* InAu2SbBi2 [Cm]: PBEsol bulk elastic modulus 76 GPa
* spinel magnesium orthogermanate: HSE06 bulk elastic modulus 180 GPa [observed: bulk modulus 179 GPa (spinel, single crystal, 298 K, adiabatic)]
* Ir5Pt3Ni2 [Cm]: SevenNet-l3i5 (machine-learned potential) bulk elastic modulus 236 GPa
* Cs2I3Br [Cm]: HSE06 bulk elastic modulus 7 GPa
* Cr2CuAgSbS6 [C2]: r²SCAN bulk elastic modulus 58 GPa
* Ni8B3C [P422]: PET-OMat-S (machine-learned potential) bulk elastic modulus 249 GPa
* Cr3Fe2Ir4 [Immm]: MACE-MPA-0 (machine-learned potential) (remark: not the ground state) bulk elastic modulus 214 GPa
* Y4Ag2InGa [R-3m]: PBEsol bulk elastic modulus 73 GPa
* MnFeCo4Ni4 [Pmm2]: SevenNet-0 (machine-learned potential) bulk elastic modulus 150 GPa
* PdPt7Zn3 [Cm]: PET-OMAD-S (machine-learned potential) bulk elastic modulus 209 GPa
* SnPbTi2O6 [I4mm]: WC bulk elastic modulus 85 GPa
* TaMoRuCoRh4 [Amm2]: MACE-MPA-0 (machine-learned potential) bulk elastic modulus 288 GPa
* CoNiCu4 [P3m1]: PET-OMat-S (machine-learned potential) bulk elastic modulus 159 GPa
* normal spinel Mg2SnO4 [Fd-3m]: rigid-ion Morse (force field) bulk elastic modulus 148 GPa
* TiTa2Ru4Al [R-3m]: PBEsol bulk elastic modulus 257 GPa
* Si2Se [P2_1/m]: rev-vdW-DF2 (remark: doubtful: it relaxed to a cell whose proportions differ from the given one's by over 8%) bulk elastic modulus 39 GPa
* HfZr7Au8In4 [Amm2]: r²SCAN bulk elastic modulus 137 GPa
* Co2PdNi [P3m1]: EAM (force field) bulk elastic modulus 167 GPa
* MoRu2Co [P-6m2]: PBEsol bulk elastic modulus 287 GPa
* Cr2Pd2Ag3Au [Fmmm]: PBEsol bulk elastic modulus 146 GPa
* Lu2PdCu [Pmc2_1]: PET-OMat-S (machine-learned potential) bulk elastic modulus 85 GPa
* TaRuFeAl [F-43m]: PET-OMat-S+D3(BJ) (machine-learned potential) bulk elastic modulus 237 GPa
* Sr2Pd4ZnSi3 [P-4m2]: PBEsol bulk elastic modulus 105 GPa
* Ru2CuAl3 [Cmmm]: MACE-MPA-0 (machine-learned potential) bulk elastic modulus 180 GPa
* CaNb2IrPt [Fmm2]: r²SCAN bulk elastic modulus 144 GPa
* Ba2PbSrO4 [Cmmm]: MACE-MPA-0 (machine-learned potential) bulk elastic modulus 74 GPa
* TiAlMo12 [P2/m]: EAM (force field) bulk elastic modulus 211 GPa
* Y2Cu4Al3Ga [Amm2]: PET-OMAD-S (machine-learned potential) bulk elastic modulus 87 GPa
* MgLi2SiS4 [I-42m]: optB88-vdW bulk elastic modulus 44 GPa
* HfZrTiS3Se3 [R3]: PET-OMat-S+D3(BJ) (machine-learned potential) bulk elastic modulus 41 GPa
* In2Al5As6Sb [R3m]: SevenNet-0+D3(BJ) (machine-learned potential) bulk elastic modulus 62 GPa
* CaTaNO2 [Pmc2_1]: r²SCAN bulk elastic modulus 160 GPa